Computed values

transition-state theory on rev-vdW-DF2//r2SCAN+rVV10 gives the reaction [C8H18O3P]* + Ru(tmm)(CO)3 → [C8H18O3P]Ru(tmm)(CO)2* + CO (Ru(tmm)(CO)3 = tricarbonyl(trimethylenemethane)ruthenium) at a full inhibitor layer of octylphosphonic acid (bound by OctPO3H2 → PC8H18O3* + ½ H2; 5.4 per nm²), less one molecule per cell, on clean copper (111) surface (A = 1.48 nm², P = 10 Pa) (remark: not checked against measurements; from a constrained structure, not a true saddle; its electronic state is in doubt; the final products' energy is unknown; the reference layer relaxed to a lower form; with estimated vibrations) a log10 of the net rate per site in s⁻¹, ignoring competing reactions (150 °C) of -48.6, a log10 of the net rate per site in s⁻¹, ignoring competing reactions (250 °C) of -39.5 and a log10 of the net rate per site in s⁻¹, ignoring competing reactions (350 °C) of -33.3.
rev-vdW-DF2//r2SCAN+rVV10 predicts that the reaction O-H* + Mo(C6H6)2 → O-Mo(C6H6)(C6H6·H)* on TiN(111) capped by 1 ML O in the next-layer N positions, with one in three O bearing H (0.93 nm² supercell) (remark: not checked against measurements; a structure isn't fully relaxed) has a reaction energy (from the separated reactants to the adsorbed products, with the surface annealed) of 0.35 eV.
transition-state theory on rev-vdW-DF2//r2SCAN+rVV10 gives the reaction O-H* + Hf(NMe2)4 → O-Hf(NMe2)3* + HNMe2 (Hf(NMe2)4 = tetrakis(dimethylamido)hafnium) at a full inhibitor layer of (dimethylamino)dimethyl(octyl)silane (bound by SiMe2(nOct)(NMe2) + H* → SiC10H23* + C2H7N; 2.8 per nm²) on a-SiO₂ with an OH site density of 4.1 sites/nm² (A = 1.45 nm², P = 10 Pa) (remark: not checked against measurements; a higher saddle may lie on the way; an unconfirmed saddle; one patch of a glass that a learned potential made; the separated products may be too high; the slab has a lower form; with estimated vibrations) a log10 of the net rate per site in s⁻¹, ignoring competing reactions (150 °C) of -31.4, a log10 of the net rate per site in s⁻¹, ignoring competing reactions (250 °C) of -26.5 and a log10 of the net rate per site in s⁻¹, ignoring competing reactions (350 °C) of -23.1.
optB88-vdW//r2SCAN+rVV10 gives the reaction O-H* + Hf(NMe2)4 → O-Hf(NMe2)3* + HNMe2 (Hf(NMe2)4 = tetrakis(dimethylamido)hafnium) at a full inhibitor layer of (dimethylamino)dimethyl(3,3,3-trifluoropropyl)silane (bound by SiMe2(C2H4CF3)(NMe2) + H* → SiC5H10F3* + C2H7N; 1.7 per nm²) on a-HfO₂ with an OH site density of 6.7 sites/nm² (1.19 nm² supercell) (remark: not checked against measurements; a surface atom is drawn up, over an unknown barrier; one patch of a glass that a learned potential made; the top may be a constrained point on the way into the layer) a transition-state energy (relative to the separated reactants) of -0.12 eV and a shift of the transition-state energy by the inhibitor (inhibited less uninhibited surface, each at its best site) of 1.89 eV.
r2SCAN+rVV10 gives the reaction MoO2(acac)2 → C10H13MoO6* + H* (by C-H scission; MoO2(acac)2 = bis(acetylacetonato)dioxomolybdenum) at a full inhibitor layer of bis(dimethylamino)dimethylsilane (bound by SiMe2(NMe2)2 → SiC4H12N* + C2H6N*; 1.3 per nm²) on clean tungsten (110) surface (1.48 nm² supercell) (remark: the inhibitors move aside, over an unknown barrier) a Bader charge of the reacting C atom at the transition state of -0.16 e.
transition-state theory on rev-vdW-DF2//r2SCAN+rVV10 gives the reaction N-H* + HfCl4 → N-HfCl3* + HCl at a full inhibitor layer of phenol (bound by phenol → C6H5O* + H*; 1.7 per nm²) on amorphous Si₃N₄ with surface densities of 4.3 NH₂ and 4.3 NH per nm² (A = 1.16 nm², P = 10 Pa) (remark: not checked against measurements; its edge-sharing tetrahedra may be unusually reactive; one patch of a glass that a learned potential made; the slab has a lower form; with estimated vibrations) a Arrhenius activation energy of the reaction from the adsorbed state (250 °C) of 0.59 eV, a log10 of the rate constant of the reaction from the adsorbed state in s⁻¹ (250 °C) of 7.4, a log10 of the reverse rate constant in s⁻¹ (250 °C) of 5.8, a Arrhenius activation energy of desorption of the gaseous product (250 °C) of 0.99 eV, a log10 of the rate constant of desorption of the gaseous product in s⁻¹ (250 °C) of 6.2 and a log10 of the reaction probability per collision (250 °C) of 0.0.
transition-state theory on optB88-vdW//r2SCAN+rVV10 predicts that tetrakis(dimethylamido)hafnium adsorbed on a full inhibitor layer of (dimethylamino)dimethyl(octyl)silane (bound by SiMe2(nOct)(NMe2) → SiC12H28N* + ½ H2; 1.9 per nm²), less one molecule per cell, on clean ruthenium (0001) surface (A = 1.57 nm², P = 10 Pa) (remark: not checked against measurements; a better pose may have been missed; the reference layer relaxed to a lower form; with estimated vibrations) has a log10 of the equilibrium fractional coverage by the intact molecule, ignoring reactions (250 °C) of -3.7.
HSE06-D3(BJ)//r2SCAN+rVV10 predicts that the reaction MoCl5 → MoCl4* + Cl* at a full inhibitor layer of octylphosphonic acid (bound by OctPO3H2 → OctPO3H2*; 4.5 per nm²) on a-Al₂O₃ with an OH site density of 7.2 sites/nm² (1.11 nm² supercell) (remark: not checked against measurements; from a constrained structure, not a true saddle; one patch of a glass that a learned potential made; the reference layer relaxed to a lower form; the slab has a lower form) has a transition-state energy (relative to the separated reactants) of 4.46 eV, an activation barrier (from the adsorbed state) of 5.08 eV and a shift of the transition-state energy by the inhibitor (inhibited less uninhibited surface, each at its best site) of 6.42 eV.